Relaxed structures from a DFT study of these cases:
- N on Si's site with added H near the interface of pseudomorphic Si0.75Ge0.25 on Si(001)
- N on Si's site near the interface of pseudomorphic Si0.75Ge0.25 on Si(001)

They can include metastable forms and reference structures, such as a clean host or a free molecule. Learned potentials proposed many of the starting structures, and made any amorphous part.

A periodic cell (Ge30HNSi209, charge +1, net moment 1 μB), relaxed in HSE06:
241
Lattice="12.174 0 0 0 12.174 0 0 0 32.9198" pbc="T T T"
Si 7.893 0.594 0.69
Si 11.531 1.853 0.694
Si 3.017 3.028 0.712
Si 6.657 4.283 0.69
Ge 10.312 5.469 0.711
Si 1.81 6.668 0.7
Si 5.454 7.923 0.715
Ge 9.096 9.118 0.737
Ge 0.592 10.306 0.703
Si 4.249 11.561 0.718
Ge 12.127 0.027 2.103
Si 3.633 1.21 2.081
Ge 7.282 2.438 2.086
Si 10.924 3.628 2.105
Si 2.386 4.843 2.065
Si 6.087 6.101 2.062
Si 9.717 7.28 2.147
Si 1.195 8.456 2.093
Si 4.836 9.737 2.094
Si 8.445 10.977 2.096
Si 0.559 4.284 3.438
Ge 4.234 5.488 3.449
Si 3.006 9.102 3.438
Si 1.827 0.602 3.453
Si 5.443 1.789 3.467
Si 9.125 3.022 3.496
Si 7.875 6.672 3.477
Si 11.557 7.882 3.48
Si 6.65 10.355 3.473
Ge 10.243 11.586 3.546
Ge 1.135 2.429 4.83
Si 3.59 7.314 4.844
Si 7.278 8.512 4.79
Si 10.948 9.702 4.826
Si 2.407 10.935 4.772
Si 6.061 0.007 4.857
Ge 4.85 3.611 4.894
Ge 8.485 4.826 4.922
Si 12.156 6.069 4.865
Si 9.625 1.269 4.966
Si 4.207 11.553 6.13
Si 2.96 3.059 6.233
Si 1.812 6.664 6.232
Ge 5.465 7.892 6.203
Ge 9.119 9.071 6.2
Ge 0.597 10.35 6.219
Si 7.774 0.681 6.349
Si 11.492 1.824 6.279
Si 10.362 5.461 6.267
Si 6.645 4.194 6.376
Si 3.377 1.117 7.401
Si 12.127 0.01 7.627
Si 10.944 3.651 7.647
Si 2.426 4.854 7.631
Si 6.08 6.076 7.63
Si 9.719 7.256 7.629
Si 1.204 8.485 7.58
Ge 4.857 9.795 7.595
Ge 8.54 10.977 7.605
Si 7.193 2.438 7.903
H 5.066 1.741 8.698
Si 1.778 0.585 8.987
Si 0.613 4.254 9.01
Si 4.317 5.332 8.971
Si 7.894 6.704 8.985
Ge 11.559 7.916 9.009
Ge 3.019 9.082 9
Si 6.682 10.467 8.967
Si 10.358 11.58 9.035
Si 9.14 3.068 9.063
N 5.878 2.061 9.268
Si 1.306 2.443 10.345
Si 5.105 3.494 10.299
Ge 6.192 0.221 10.364
Si 9.799 1.242 10.389
Si 8.535 4.917 10.384
Si 0.059 6.08 10.386
Ge 3.706 7.187 10.405
Ge 7.307 8.596 10.378
Si 10.974 9.774 10.414
Si 2.4 10.956 10.354
Si 3.175 3.002 11.669
Ge 4.243 11.66 11.703
Si 8.031 0.697 11.821
Ge 11.66 1.809 11.765
Si 6.768 4.27 11.77
Ge 10.371 5.54 11.76
Si 1.845 6.661 11.79
Si 5.521 7.884 11.783
Si 9.156 9.187 11.779
Si 0.637 10.343 11.772
Si 2.534 4.833 13.086
Si 9.723 7.366 13.148
Si 1.273 8.523 13.116
Ge 4.92 9.757 13.133
Si 3.636 1.255 13.161
Si 7.377 2.49 13.171
Ge 10.999 3.672 13.183
Si 6.122 6.078 13.153
Si 8.55 10.988 13.155
Si 0.047 12.133 13.171
Si 1.855 0.58 14.529
Ge 5.51 1.843 14.533
Si 0.722 4.25 14.49
Si 4.296 5.484 14.514
Si 7.936 6.709 14.525
Ge 11.588 7.961 14.511
Si 3.054 9.14 14.523
Si 6.754 10.374 14.544
Si 10.38 11.572 14.518
Si 9.149 3.094 14.57
Ge 9.75 1.227 15.926
Ge 1.261 2.427 15.923
Si 4.901 3.697 15.923
Si 8.546 4.909 15.92
Ge 0.069 6.071 15.902
Si 3.691 7.316 15.878
Si 7.334 8.532 15.894
Si 10.97 9.785 15.924
Si 2.46 10.95 15.903
Si 6.109 12.161 15.927
Si 7.902 0.602 17.309
Si 11.588 1.839 17.323
Si 3.106 3.065 17.302
Si 6.726 4.286 17.281
Si 10.37 5.476 17.287
Si 1.898 6.721 17.29
Si 5.506 7.927 17.256
Si 9.151 9.139 17.271
Si 0.631 10.371 17.275
Si 4.276 11.563 17.274
Si 3.683 1.221 18.645
Si 7.317 2.449 18.646
Si 6.107 6.107 18.638
Si 9.767 7.314 18.635
Si 1.242 8.54 18.637
Si 4.887 9.74 18.636
Si 0.024 0.006 18.658
Si 10.97 3.664 18.663
Si 2.469 4.886 18.653
Si 8.534 10.951 18.652
Si 1.851 0.621 20.008
Si 5.498 1.833 20.013
Si 9.141 3.049 20.013
Si 0.631 4.278 20.006
Si 4.288 5.492 20.012
Si 7.935 6.708 19.998
Si 11.589 7.923 19.998
Si 3.062 9.142 20.005
Si 6.707 10.346 20.008
Si 10.363 11.567 20.007
Si 6.101 0.002 21.368
Si 9.749 1.219 21.368
Si 1.232 2.446 21.365
Si 4.883 3.659 21.371
Si 8.53 4.878 21.365
Si 0.013 6.099 21.367
Si 3.664 7.315 21.369
Si 7.316 8.524 21.369
Si 10.97 9.742 21.367
Si 2.452 10.966 21.369
Si 7.924 0.609 22.73
Si 11.576 1.833 22.724
Si 3.053 3.053 22.729
Si 6.706 4.266 22.73
Si 10.357 5.485 22.724
Si 1.836 6.705 22.729
Si 5.488 7.918 22.73
Si 9.141 9.134 22.728
Si 0.62 10.355 22.726
Si 4.273 11.572 22.73
Si 0.004 0.005 24.087
Si 3.655 1.223 24.088
Si 7.309 2.435 24.088
Si 10.96 3.656 24.086
Si 2.436 4.875 24.09
Si 6.089 6.089 24.091
Si 9.742 7.306 24.089
Si 1.22 8.528 24.09
Si 4.875 9.743 24.09
Si 8.527 10.957 24.092
Si 1.827 0.614 25.449
Si 5.479 1.828 25.448
Si 9.133 3.043 25.448
Si 0.609 4.265 25.45
Si 4.261 5.481 25.45
Si 7.915 6.697 25.45
Si 11.566 7.916 25.45
Si 3.045 9.136 25.448
Si 6.697 10.349 25.451
Si 10.351 11.568 25.451
Si 6.079 0 26.81
Si 9.735 1.217 26.813
Si 1.212 2.438 26.812
Si 4.864 3.652 26.808
Si 8.514 4.866 26.809
Si 12.168 6.088 26.812
Si 3.645 7.307 26.807
Si 7.301 8.521 26.811
Si 10.953 9.74 26.812
Si 2.43 10.96 26.81
Si 7.902 0.608 28.169
Si 11.559 1.825 28.174
Si 3.038 3.045 28.172
Si 6.685 4.258 28.17
Si 10.338 5.473 28.169
Si 1.82 6.699 28.171
Si 5.469 7.912 28.166
Si 9.124 9.132 28.172
Si 0.605 10.348 28.171
Si 4.252 11.567 28.174
Si 3.637 1.219 29.537
Si 7.284 2.429 29.531
Si 10.942 3.648 29.536
Si 2.424 4.871 29.531
Si 6.065 6.083 29.526
Si 9.721 7.298 29.526
Si 1.209 8.522 29.534
Si 4.857 9.735 29.528
Si 8.506 10.956 29.533
Si 12.164 12.17 29.534
Si 1.811 0.607 30.899
Si 5.459 1.825 30.903
Si 9.107 3.036 30.889
Si 0.599 4.257 30.89
Si 4.243 5.48 30.899
Si 7.886 6.696 30.882
Si 11.549 7.902 30.881
Si 3.037 9.125 30.897
Si 6.677 10.347 30.892
Si 10.333 11.565 30.891
Si 8.469 4.862 32.232
Si 12.171 6.084 32.244
Si 7.257 8.51 32.248
Si 10.925 9.722 32.228
Si 9.718 1.214 32.257
Si 1.197 2.433 32.26
Si 4.836 3.651 32.264
Si 3.635 7.301 32.271
Si 2.446 10.959 32.252
Si 6.066 12.167 32.26

A periodic cell (Ge30HNSi209, charge +1, net moment 1 μB), relaxed in HSE06:
241
Lattice="12.174 0 0 0 12.174 0 0 0 32.9198" pbc="T T T"
Si 7.907 0.621 0.684
Si 11.556 1.875 0.705
Si 3.029 3.058 0.71
Si 6.674 4.311 0.688
Ge 10.337 5.492 0.726
Si 1.82 6.726 0.719
Si 5.46 7.957 0.701
Ge 9.11 9.155 0.72
Ge 0.609 10.338 0.711
Si 4.259 11.591 0.716
Si 6.103 6.142 2.042
Ge 12.16 0.054 2.124
Si 3.647 1.242 2.081
Ge 7.303 2.466 2.082
Si 10.961 3.648 2.123
Si 2.388 4.88 2.053
Si 9.74 7.329 2.129
Si 1.23 8.523 2.136
Si 4.846 9.768 2.088
Si 8.463 11.007 2.089
Ge 4.23 5.557 3.407
Si 7.896 6.729 3.446
Si 1.86 0.639 3.482
Si 5.457 1.826 3.458
Si 9.149 3.043 3.494
Si 0.599 4.302 3.469
Si 11.568 7.925 3.483
Si 3.044 9.204 3.5
Si 6.663 10.379 3.452
Ge 10.262 11.609 3.542
Si 6.086 0.029 4.83
Ge 4.839 3.684 4.83
Si 3.597 7.361 4.838
Si 7.297 8.552 4.782
Si 10.973 9.742 4.84
Ge 1.192 2.453 4.884
Ge 8.514 4.888 4.867
Si 12.152 6.101 4.856
Si 2.495 11.055 4.889
Si 9.661 1.287 4.967
Si 1.794 6.728 6.207
Ge 5.47 7.95 6.186
Ge 9.133 9.109 6.206
Ge 0.629 10.405 6.231
Si 7.786 0.69 6.308
Si 11.519 1.844 6.294
Si 3.025 3.131 6.269
Si 6.639 4.306 6.252
Si 10.36 5.478 6.26
Si 4.319 11.732 6.281
Si 10.859 3.639 7.647
Si 2.356 4.922 7.602
Si 6.055 6.115 7.601
Si 9.712 7.266 7.621
Si 1.205 8.527 7.582
Ge 4.897 9.835 7.616
Ge 8.571 11.012 7.63
Si 0.081 0.075 7.654
Si 3.824 1.451 7.683
Si 7.022 2.499 7.69
N 5.339 2.215 8.69
Si 4.23 5.454 8.919
Si 1.96 0.686 9.006
Si 8.985 2.993 9.012
Si 0.553 4.255 8.994
Si 7.899 6.628 8.964
Ge 11.555 7.92 9.002
Ge 3.023 9.134 8.995
Si 6.762 10.311 9.007
Si 10.436 11.594 9.03
H 5.612 1.396 9.28
Si 4.895 3.539 10.106
Si 9.723 1.2 10.366
Si 1.238 2.455 10.354
Si 8.49 4.837 10.354
Si 0.021 6.072 10.379
Ge 3.666 7.243 10.409
Ge 7.34 8.459 10.396
Si 10.967 9.763 10.414
Si 2.404 10.982 10.367
Ge 6.22 11.942 10.602
Si 3.113 2.991 11.646
Si 6.664 4.154 11.642
Ge 11.585 1.785 11.743
Ge 10.327 5.493 11.736
Si 1.815 6.646 11.783
Si 5.509 7.832 11.791
Si 9.16 9.142 11.785
Si 0.627 10.334 11.762
Ge 4.204 11.509 11.822
Si 8.026 0.586 11.861
Si 3.628 1.226 13.134
Si 7.326 2.43 13.116
Si 2.508 4.814 13.082
Si 6.082 5.976 13.099
Si 9.707 7.315 13.142
Si 1.252 8.503 13.115
Ge 10.967 3.645 13.175
Ge 4.893 9.638 13.226
Si 8.571 10.917 13.203
Si 0.019 12.117 13.158
Si 1.838 0.562 14.506
Ge 5.487 1.807 14.523
Si 9.097 3.061 14.529
Si 0.695 4.22 14.48
Si 4.274 5.441 14.51
Si 7.897 6.648 14.487
Ge 11.569 7.923 14.507
Si 10.39 11.526 14.545
Si 3.013 9.065 14.572
Si 6.746 10.325 14.568
Ge 9.722 1.204 15.905
Ge 1.243 2.398 15.914
Si 4.882 3.658 15.919
Si 8.521 4.869 15.902
Ge 0.055 6.038 15.901
Si 3.668 7.253 15.907
Si 7.317 8.47 15.89
Si 10.969 9.739 15.939
Si 2.44 10.925 15.894
Si 6.092 12.127 15.925
Si 7.886 0.576 17.303
Si 11.563 1.816 17.308
Si 3.087 3.034 17.3
Si 6.706 4.256 17.275
Si 10.348 5.444 17.273
Si 1.876 6.673 17.309
Si 5.491 7.89 17.262
Si 9.135 9.095 17.267
Si 0.625 10.34 17.282
Si 4.256 11.536 17.27
Si 3.668 1.194 18.642
Si 7.304 2.424 18.642
Si 6.096 6.076 18.642
Si 9.757 7.281 18.634
Si 1.239 8.511 18.642
Si 4.875 9.714 18.632
Si 8.519 10.921 18.64
Si 0.006 12.158 18.649
Si 10.956 3.64 18.656
Si 2.454 4.846 18.665
Si 1.834 0.601 20.003
Si 5.485 1.813 20.01
Si 9.128 3.029 20.009
Si 0.613 4.251 20.01
Si 4.277 5.468 20.016
Si 7.925 6.684 19.999
Si 11.579 7.9 19.997
Si 3.056 9.12 20.008
Si 6.695 10.327 20.003
Si 10.347 11.545 20
Si 9.74 1.2 21.363
Si 1.221 2.425 21.367
Si 4.877 3.64 21.373
Si 8.524 4.86 21.366
Si 0.008 6.08 21.367
Si 3.66 7.296 21.371
Si 7.31 8.508 21.366
Si 10.962 9.725 21.362
Si 2.443 10.949 21.365
Si 6.094 12.16 21.365
Si 7.916 0.599 22.728
Si 11.565 1.818 22.724
Si 3.045 3.041 22.729
Si 6.701 4.255 22.731
Si 10.351 5.474 22.724
Si 1.83 6.693 22.729
Si 5.484 7.907 22.73
Si 9.134 9.124 22.726
Si 0.612 10.343 22.723
Si 4.265 11.562 22.727
Si 3.654 1.216 24.088
Si 7.308 2.428 24.089
Si 10.958 3.648 24.085
Si 2.436 4.868 24.09
Si 6.089 6.082 24.092
Si 9.741 7.3 24.088
Si 1.219 8.521 24.088
Si 4.873 9.737 24.087
Si 8.526 10.951 24.09
Si 0.001 12.17 24.087
Si 1.825 0.613 25.447
Si 5.478 1.828 25.448
Si 9.131 3.044 25.449
Si 0.607 4.264 25.448
Si 4.26 5.48 25.45
Si 11.565 7.916 25.449
Si 3.044 9.135 25.447
Si 6.696 10.349 25.45
Si 7.914 6.696 25.451
Si 10.349 11.569 25.451
Si 6.084 0.003 26.81
Si 9.74 1.224 26.814
Si 1.216 2.441 26.811
Si 4.869 3.655 26.809
Si 8.519 4.87 26.811
Si 12.171 6.091 26.811
Si 3.65 7.309 26.807
Si 7.304 8.525 26.81
Si 10.956 9.743 26.811
Si 2.434 10.963 26.808
Si 7.908 0.619 28.169
Si 11.565 1.84 28.176
Si 3.042 3.055 28.171
Si 6.69 4.267 28.172
Si 10.343 5.484 28.171
Si 1.823 6.707 28.17
Si 5.474 7.92 28.167
Si 9.127 9.143 28.171
Si 0.608 10.358 28.169
Si 4.255 11.577 28.171
Si 0.001 0.012 29.531
Si 3.647 1.232 29.535
Si 7.297 2.443 29.535
Si 10.955 3.667 29.542
Si 2.432 4.884 29.531
Si 6.075 6.096 29.53
Si 9.729 7.313 29.527
Si 1.216 8.536 29.531
Si 4.864 9.748 29.525
Si 8.518 10.973 29.532
Si 1.82 0.626 30.897
Si 5.469 1.844 30.901
Si 9.122 3.055 30.894
Si 0.612 4.285 30.9
Si 4.25 5.498 30.9
Si 7.897 6.713 30.886
Si 11.556 7.925 30.881
Si 3.043 9.145 30.894
Si 6.684 10.369 30.885
Si 10.346 11.589 30.889
Si 8.492 4.884 32.24
Si 7.267 8.538 32.239
Si 10.945 9.752 32.227
Si 6.078 0.016 32.258
Si 9.74 1.236 32.263
Si 1.211 2.455 32.26
Si 4.851 3.672 32.264
Si 0.013 6.122 32.255
Si 3.641 7.324 32.269
Si 2.459 10.982 32.25

A periodic cell (Ge30HNSi209), relaxed in HSE06:
241
Lattice="12.174 0 0 0 12.174 0 0 0 32.9198" pbc="T T T"
Si 7.885 0.592 0.697
Si 11.52 1.85 0.697
Si 3.01 3.024 0.718
Si 6.65 4.279 0.697
Ge 10.301 5.465 0.715
Si 1.802 6.659 0.702
Si 5.449 7.918 0.723
Ge 9.088 9.113 0.748
Ge 0.581 10.304 0.708
Si 4.242 11.558 0.724
Ge 12.108 0.024 2.108
Si 3.625 1.206 2.089
Ge 7.271 2.434 2.096
Si 10.909 3.626 2.11
Si 2.381 4.838 2.075
Si 6.08 6.094 2.073
Si 1.184 8.445 2.09
Si 4.829 9.733 2.1
Si 8.434 10.973 2.105
Si 9.705 7.27 2.158
Si 1.809 0.597 3.449
Si 0.546 4.279 3.439
Si 2.992 9.088 3.433
Si 5.433 1.784 3.481
Si 9.113 3.018 3.507
Ge 4.231 5.477 3.465
Si 7.867 6.658 3.495
Si 11.549 7.877 3.484
Si 6.641 10.355 3.485
Ge 10.226 11.588 3.561
Ge 1.115 2.427 4.824
Si 7.268 8.506 4.797
Si 10.934 9.695 4.83
Si 2.382 10.916 4.753
Si 6.044 0.001 4.875
Ge 4.839 3.601 4.918
Si 12.153 6.065 4.87
Si 3.587 7.312 4.851
Si 9.592 1.268 4.988
Ge 8.466 4.809 4.951
Si 4.16 11.537 6.102
Si 2.928 3.034 6.222
Si 1.813 6.655 6.24
Ge 5.46 7.892 6.217
Ge 9.108 9.071 6.209
Ge 0.582 10.343 6.219
Si 11.475 1.823 6.277
Si 10.36 5.457 6.274
Si 7.74 0.703 6.386
Si 6.635 4.159 6.421
Si 3.429 1.118 7.427
Si 12.105 0.005 7.626
Si 2.449 4.84 7.628
Si 6.081 6.071 7.634
Si 9.716 7.255 7.633
Si 1.208 8.482 7.582
Ge 4.853 9.811 7.59
Ge 8.522 10.98 7.607
Si 10.97 3.657 7.654
Si 7.159 2.423 8.014
H 4.621 1.451 8.229
Si 1.761 0.575 8.953
Si 9.163 3.08 9.048
Si 0.639 4.253 9.011
Si 4.344 5.288 8.983
Si 7.892 6.713 8.992
Ge 11.561 7.916 9.01
Ge 3.027 9.077 9.002
Si 6.66 10.52 8.978
Si 10.343 11.584 9.034
N 6.098 2.122 9.44
Ge 6.206 0.352 10.314
Si 1.327 2.43 10.336
Si 5.189 3.425 10.277
Si 2.408 10.968 10.342
Si 9.8 1.253 10.391
Si 8.536 4.917 10.386
Si 0.07 6.079 10.385
Ge 3.723 7.168 10.395
Ge 7.3 8.625 10.365
Si 10.977 9.78 10.411
Si 3.214 2.998 11.638
Ge 4.275 11.696 11.661
Si 8.033 0.69 11.822
Ge 11.674 1.809 11.754
Si 6.763 4.298 11.785
Ge 10.377 5.543 11.753
Si 1.86 6.661 11.785
Si 5.528 7.894 11.78
Si 9.157 9.194 11.775
Si 0.649 10.348 11.763
Si 3.644 1.259 13.148
Si 2.555 4.823 13.066
Si 9.732 7.372 13.141
Si 1.286 8.527 13.108
Ge 4.926 9.786 13.104
Si 7.391 2.501 13.161
Ge 11.01 3.673 13.175
Si 6.139 6.102 13.164
Si 8.566 10.997 13.158
Si 0.058 12.136 13.167
Si 1.867 0.584 14.521
Ge 5.52 1.85 14.519
Si 0.738 4.252 14.475
Si 4.305 5.491 14.506
Si 7.95 6.725 14.532
Ge 11.598 7.968 14.503
Si 3.07 9.152 14.508
Si 6.759 10.38 14.534
Si 10.394 11.574 14.519
Si 9.158 3.098 14.564
Ge 9.76 1.232 15.921
Ge 1.269 2.43 15.915
Si 4.909 3.7 15.914
Si 8.556 4.914 15.916
Ge 0.079 6.073 15.89
Si 3.697 7.325 15.867
Si 7.343 8.546 15.894
Si 10.983 9.788 15.923
Si 2.469 10.954 15.897
Si 6.116 12.168 15.918
Si 5.513 7.931 17.25
Si 7.909 0.606 17.303
Si 11.597 1.843 17.319
Si 3.114 3.07 17.295
Si 6.733 4.29 17.274
Si 10.381 5.48 17.28
Si 1.905 6.728 17.282
Si 9.16 9.148 17.27
Si 0.642 10.374 17.273
Si 4.284 11.568 17.268
Si 3.689 1.225 18.639
Si 7.322 2.453 18.64
Si 2.475 4.891 18.645
Si 6.112 6.11 18.633
Si 9.774 7.318 18.63
Si 1.249 8.543 18.634
Si 4.892 9.744 18.631
Si 0.031 0.01 18.655
Si 10.977 3.668 18.659
Si 8.54 10.958 18.651
Si 1.857 0.624 20.005
Si 5.503 1.836 20.008
Si 9.146 3.052 20.008
Si 0.637 4.282 20.002
Si 4.293 5.495 20.008
Si 7.94 6.71 19.994
Si 11.594 7.927 19.996
Si 3.068 9.145 20.002
Si 6.712 10.349 20.005
Si 10.369 11.572 20.006
Si 6.104 0.004 21.365
Si 9.753 1.223 21.366
Si 1.235 2.449 21.362
Si 4.886 3.661 21.367
Si 8.533 4.88 21.362
Si 0.017 6.101 21.365
Si 3.667 7.316 21.366
Si 7.32 8.525 21.366
Si 10.973 9.745 21.365
Si 2.455 10.968 21.366
Si 7.927 0.61 22.728
Si 11.579 1.835 22.723
Si 3.056 3.054 22.727
Si 6.709 4.268 22.728
Si 10.359 5.486 22.723
Si 1.838 6.707 22.728
Si 5.491 7.919 22.728
Si 9.144 9.135 22.726
Si 0.623 10.357 22.725
Si 4.276 11.574 22.729
Si 0.005 0.006 24.087
Si 3.656 1.224 24.088
Si 7.309 2.436 24.087
Si 10.96 3.657 24.086
Si 2.437 4.876 24.089
Si 6.089 6.09 24.09
Si 9.743 7.307 24.088
Si 1.221 8.529 24.089
Si 4.876 9.743 24.089
Si 8.528 10.958 24.091
Si 1.827 0.614 25.45
Si 5.479 1.828 25.448
Si 9.132 3.043 25.448
Si 4.26 5.482 25.45
Si 7.915 6.697 25.45
Si 3.045 9.136 25.449
Si 0.609 4.265 25.451
Si 11.566 7.917 25.45
Si 6.697 10.349 25.451
Si 10.351 11.568 25.451
Si 9.732 1.216 26.814
Si 1.21 2.437 26.814
Si 4.861 3.651 26.809
Si 8.512 4.865 26.81
Si 12.166 6.088 26.814
Si 3.643 7.306 26.809
Si 7.299 8.52 26.812
Si 10.951 9.74 26.813
Si 2.429 10.96 26.812
Si 6.077 12.173 26.811
Si 7.899 0.606 28.171
Si 11.556 1.823 28.176
Si 3.035 3.044 28.174
Si 6.682 4.257 28.171
Si 10.335 5.471 28.171
Si 1.817 6.697 28.173
Si 5.466 7.912 28.168
Si 9.121 9.13 28.174
Si 0.602 10.347 28.174
Si 4.249 11.566 28.177
Si 3.633 1.218 29.541
Si 7.278 2.427 29.533
Si 10.936 3.645 29.538
Si 2.419 4.869 29.534
Si 6.06 6.082 29.529
Si 9.716 7.295 29.529
Si 1.204 8.52 29.538
Si 4.853 9.733 29.533
Si 8.502 10.954 29.536
Si 12.159 12.167 29.538
Si 1.806 0.605 30.904
Si 5.454 1.823 30.907
Si 9.1 3.033 30.892
Si 0.593 4.252 30.892
Si 4.238 5.477 30.903
Si 7.88 6.694 30.886
Si 11.543 7.898 30.885
Si 3.032 9.123 30.903
Si 6.673 10.344 30.898
Si 10.326 11.561 30.896
Si 8.459 4.858 32.236
Si 12.162 6.078 32.247
Si 10.916 9.716 32.234
Si 9.708 1.211 32.26
Si 1.189 2.43 32.266
Si 4.829 3.648 32.269
Si 3.629 7.298 32.277
Si 7.251 8.507 32.254
Si 2.439 10.956 32.258
Si 6.059 12.165 32.266
